Calculated properties

| compound | space group | method | average volume per atom [Å^3/atom] |
|---|---|---|---|
| Au3Ag3Sn2 | P-6m2 | MACE-MPA-0 (machine-learned potential) | 20 |